We ran PBEsol+SOC on tetragonal Pt5CuAl4 (#123) (constrained to the Ni5CuAl4 lattice) and found that its density of states N(E) averaged over approximately E_F ± 0.2 eV is 0.346 states/eV per atom.

When Ru2PtCu4Al3 (P3m1) (on the lattice of Co2PtCu4Al3) is calculated with PBEsol, the density of states N(E) averaged over approximately E_F ± 0.2 eV is 0.697 states/eV per atom.

We ran PBEsol on Nb2MnRu3 (P4/mmm) (remark: not the ground state) and found that its density of states N(E) averaged over approximately E_F ± 0.2 eV is 0.636 states/eV per atom, its spin polarization around the Fermi energy is 13.15 %, its maximum local spin moment is 3.522 μB, its magnetocrystalline anisotropy energy (MAE, easy axis positive) is -0.035 meV/atom, its MCA energy density (+ easy axis, − easy plane) is -0.381 MJ/m³ and its atomic orbital magnetic moment (most magnetic element) is 0.020 μB.

We ran PBEsol on tetragonal ScTiMn4 (#123) and found that its density of states N(E) averaged over approximately E_F ± 0.2 eV is 1.031 states/eV per atom, its spin polarization around the Fermi energy is 17.23 % and its maximum local spin moment is 0.890 μB.

When tetragonal Pt3Ge (#140) (under 9 GPa) is calculated with OFR2 (remark: doubtful: the average over energy may be far from the value at the Fermi level itself, and can even change the other way), the density of states N(E) averaged over approximately E_F ± 0.2 eV is 0.241 states/eV per atom.

When rhombohedral AuCuO2 (#166) is calculated with r²SCAN, the density of states N(E) averaged over approximately E_F ± 0.2 eV is 0.466 states/eV per atom and the Fermi-surface average of v_F is 3.458 10⁵ m/s.

We ran HSE12s on tetragonal Co8Pt (#139) (constrained to the Co8Ni lattice) (remark: doubtful: it relaxed to a cell whose proportions differ from the given one's by over 8%) and found that its density of states N(E) averaged over approximately E_F ± 0.2 eV is 0.239 states/eV per atom, its spin polarization around the Fermi energy is -20.36 % and its maximum local spin moment is 2.354 μB.

When PtPd2Ni6 (C2/m) is calculated with PBEsol, the density of states N(E) averaged over approximately E_F ± 0.2 eV is 1.603 states/eV per atom, the spin polarization around the Fermi energy is -75.36 % and the maximum local spin moment is 0.793 μB.